DFT results

At the WC level, BaPt2Si [Pmmn] shows a density of states within about 0.2 eV of the Fermi energy of 0.365 states/eV per atom.
At the r2SCAN-L level, Mo4GaPbC2 [P-6m2] (on the lattice of Mo4GaGeC2) shows a density of states within about 0.2 eV of the Fermi energy of 0.538 states/eV per atom.
At the r²SCAN level, Mg3YLu2Co2Au [Amm2] (on the lattice of Mg3YLu2Ir2Au) shows a density of states within about 0.2 eV of the Fermi energy of 0.760 states/eV per atom.
According to HSEsol, Au4CuSn4 [I-42m] has a density of states within about 0.2 eV of the Fermi energy of 0.384 states/eV per atom.